Relaxed structures from a DFT study of the reaction Si2Cl6* → SiCl2SiCl3* + Cl* on Si-terminated C54-TiSi2(111) precovered with 8.8 Cl per nm²

They can include metastable forms and reference structures, such as a clean host or a free molecule. Learned potentials proposed many of the starting structures, and made any amorphous part.

A slab (Cl12Si48Ti24), relaxed in rev-vdW-DF2 with the first 30 atoms held:
84
Lattice="11.8869 0 0 -3.2621 11.4608 0 0 0 27.5" pbc="T T F"
Si 0.07 2.651 6
Si 6.014 2.651 6
Si 2.945 6.471 6
Si 8.889 6.471 6
Si -0.123 10.292 6
Si 5.82 10.292 6
Si 3.042 1.896 6.934
Si 8.986 1.896 6.934
Si -0.026 5.716 6.934
Si 5.917 5.716 6.934
Si 2.849 9.536 6.934
Si 8.792 9.536 6.934
Ti 5.072 0.384 7.256
Ti 11.016 0.384 7.256
Ti 2.004 4.204 7.256
Ti 7.947 4.204 7.256
Ti -1.065 8.024 7.256
Ti 4.879 8.024 7.256
Ti -0.968 3.448 8.19
Ti 4.975 3.448 8.19
Ti 1.907 7.269 8.19
Ti 7.85 7.269 8.19
Ti -1.162 11.089 8.19
Ti 4.782 11.089 8.19
Si 1.062 1.936 8.512
Si 7.005 1.936 8.512
Si 3.937 5.757 8.512
Si 9.88 5.757 8.512
Si 0.868 9.577 8.512
Si 6.812 9.577 8.512
Si 3.985 1.196 9.427
Si 0.964 5.021 9.444
Si 6.873 5.019 9.427
Si 3.808 8.857 9.427
Si 9.913 1.22 9.455
Si -2.124 8.858 9.452
Si 2.951 3.456 9.713
Si 8.855 3.493 9.709
Si -0.167 7.25 9.689
Si 5.78 7.261 9.678
Si 2.719 11.101 9.697
Si 8.64 11.107 9.711
Si -0.027 2.688 10.491
Si 5.899 2.648 10.581
Si 5.688 10.335 10.596
Si -0.23 10.361 10.65
Si 2.939 6.518 10.741
Si 8.885 6.526 10.77
Ti 2.005 1.22 11.038
Ti 1.756 8.803 11.001
Ti 7.721 8.849 11.043
Ti 4.904 4.943 11.093
Ti -1.026 4.957 11.138
Ti 7.954 1.163 11.23
Ti 4.917 0.326 11.925
Ti 1.964 4.182 11.939
Si 0.859 6.525 11.93
Si 6.79 6.544 11.924
Ti -1.143 8.058 11.919
Ti 4.782 8.058 11.891
Ti 10.895 0.344 11.986
Ti 7.75 4.118 11.951
Si 9.863 2.753 12.051
Si 3.666 10.27 12.066
Si 4.038 2.691 12.188
Si -2.195 10.313 12.186
Si 0.225 2.61 12.834
Si 6.297 2.282 13.137
Si 6.393 9.544 13.192
Si 0.573 9.411 13.275
Cl 9.066 0.286 13.646
Si 4.342 5.338 13.569
Si 10.25 5.343 13.595
Cl 3.778 0.005 14.075
Cl -2.752 11.316 14.135
Cl -1.923 7.438 14.222
Cl 4.126 7.453 14.169
Cl 8.199 4.804 14.281
Cl 2.261 4.912 14.283
Cl 1.229 8.586 15.095
Cl 6.562 1.683 15.156
Cl 6.918 9.069 15.158
Cl -0.723 4.619 15.354
Cl 5.207 4.721 15.367
